DFT results

Within vdW-DF2, the (010) surface plane of TiCoSi (P2$_1$/m, monoclinic) (5.5 Å film) (remark: doubtful: it includes the strain energy of another functional's geometry) is found to have an E$_{surf}$ of 2.16 J/m2. Within r2SCAN+D4, the (110) surface of Ag2O3 (Fdd2) (16.2 Å film) is found to have an E$_{surf}$ of 1.77 J/m2. The (110) surface of Co2CuAl4 (I4/mmm) (9.8 Å film) was studied in DFT (PBEsol), where its E$_{surf}$ equals 1.77 J/m2. The (11-20) surface plane of Ga$_2$Al$_3$As$_2$Sb$_3$ (R3m, rhombohedral) (4.2 Å film) was studied in r2SCAN meta-GGA, where its E$_{surf}$ equals 0.50 J/m2. Within r2SCAN+SOC, the (100) surface plane of IrAsTe (P2$_1$/c, monoclinic) (12.4 Å film) (remark: doubtful: it includes the strain energy of another functional's geometry) is found to have an E$_{surf}$ of 0.74 J/m2. Within HSE06 hybrid DFT, the (010) surface plane of Ca$_2$GeS$_4$ (Fddd, orthorhombic) (12.1 Å film) is found to have an E$_{surf}$ of 0.58 J/m2. The (001) surface of Ta4SiSe8 (F-43m) (15.5 Å film) was studied in rVV10 (remark: doubtful: it includes the strain energy of another functional's geometry), where its E$_{surf}$ equals 0.46 J/m2. The (100) surface of Cu2SiSeTe2 (Cmc21) (12.2 Å film) was studied in HSE06 hybrid DFT, where its E$_{surf}$ equals 0.14 J/m2.